First-principles data

## VSiSb [P4/nmm], (100) surface, 8.8 Å film
MVS results
remark: doubtful
work function: 4.6 eV

## MnCo2Ge [Cmmm, No. 65]
DFT-PBEsol results
net magnetic moment: 1.3 μB/atom
expt.: MnCo2Ge (Fm-3m): saturation moment per atom = 1.28 μB

## MgZrPtAg [F-43m]
DFT (r2SCAN) results
density of states within about 0.2 eV of the Fermi level: 0.646 states/eV per atom
mean Fermi velocity: 4.496 10⁵ m/s

## LaPd4Hg [F-43m, No. 216]
DFT (r2SCAN) results
lattice constant a: 7.670 Å
density: 11.26 g/cm³
mean distance to the nearest neighbour: 2.860 Å
mean distance from Pd to its 6 nearest neighbours: 2.712 Å